First-principles data

Q: What does DD-PBE0 on HSE06 geometries give for a vacancy of Hf in HfSiO4 [I41/amd] (charge -1, spin 1/2, about C1 symmetry, nucleus: Hf with 8 O at 2.09 to 2.28 Å, 4.23 Å from the atom with the most spin) (remark: this charge is never the stable one; the isotropic part lacks core polarization)?
A: The ¹⁷⁷Hf isotropic hyperfine parameter a_iso is -1.17 MHz and the ¹⁷⁷Hf dipolar HFC A_dip (A∥ = A_iso + 2A_dip) is 0.12 MHz.

Q: What does r²SCAN on HSE06 geometries give for Al on Hf's site in HfZrO4 [Pc] (polar orthorhombic phase, Hf and Zr in alternate (001) planes, charge +1, spin 1, about C1 symmetry, nucleus: Hf with 7 O at 2.02 to 2.23 Å, 3.73 Å from the atom with the most spin) (remark: a lower, rearranged state exists; the isotropic part lacks core polarization)?
A: The ¹⁷⁷Hf isotropic hyperfine parameter a_iso is -12.1 MHz and the ¹⁷⁷Hf dipolar HFC A_dip (A∥ = A_iso + 2A_dip) is -0.28 MHz.

Task: estimate the DFT-HSE06 result for a La dopant on a Hf site in monoclinic HfO₂ (charge +2, spin 3/2, about C1 symmetry, nucleus: Hf with 7 O at 2.00 to 2.31 Å, 6.61 Å from the atom with the most spin) (remark: a lower, rearranged state exists; the isotropic part lacks core polarization).
Answer: ¹⁷⁷Hf isotropic hyperfine parameter a_iso -8.00 MHz and ¹⁷⁷Hf dipolar HFC A_dip (A∥ = A_iso + 2A_dip) 0.40 MHz